First-principles data

| compound | space group | system | theory | result |
|---|---|---|---|---|
| NBrCl | P$\bar{1}$ | ε$_{biax}$ = +1.6% in the (100) plane | r2SCAN+D3(BJ) | lowest optical-branch frequency at the BZ center (negative for an imaginary mode) 28.64 cm⁻¹ |
| Ag2SrBaP2 | P-3m1, No. 164 | -2.4% biaxial strain in the (0001) plane | PBEsol+SOC | lowest optical-branch frequency at the BZ center (negative for an imaginary mode) 78.46 cm⁻¹ |
| MgS | P4$_{2}$/mnm | - | PBEsol | lowest optical-branch frequency at the BZ center (negative for an imaginary mode) 40.24 cm⁻¹ |
| ZrSi$_{2}$ | Cmcm | - | HISS | lowest optical-branch frequency at the BZ center (negative for an imaginary mode) 161.8 cm⁻¹ |
| ZrNb$_{4}$S$_{9}$Te | P3m1 | - | HSE06+D3(BJ) | lowest optical-branch frequency at the BZ center (negative for an imaginary mode) 23.83 cm⁻¹ |
| ZnAu$_{2}$SiS$_{2}$Se$_{2}$ | C2 | - | MACE-MPA-0 (machine-learned potential) | lowest optical-branch frequency at the BZ center (negative for an imaginary mode) 13.19 cm⁻¹ |
| NiRu$_{2}$W | P4/mmm | - | optB86b-vdW | lowest optical-branch frequency at the BZ center (negative for an imaginary mode) 105.6 cm⁻¹ |
| Na2WO2F4 | C2/m | - | PBEsol | lowest optical-branch frequency at the BZ center (negative for an imaginary mode) -110.9 cm⁻¹; mean clamped-ion dielectric constant 2.374; polarization-averaged long-wavelength refractive index 1.541 |